Within r2SCAN, CuAu-ordered CuAlS2 is found to have a root-mean-square displacement of copper along the c axis at 298 K of 0.119 angstrom, a r.m.s. amplitude of thermal vibration of Cu transverse to the c-axis at T = 298 K of 0.120 angstrom, a root-mean-square displacement of aluminum along the c axis at 298 K of 0.092 angstrom, a r.m.s. amplitude of thermal vibration of Al transverse to the c-axis at T = 298 K of 0.089 angstrom, a root-mean-square displacement of sulfur along the c axis at 298 K of 0.088 angstrom and a r.m.s. amplitude of thermal vibration of S transverse to the c-axis at T = 298 K of 0.090 angstrom.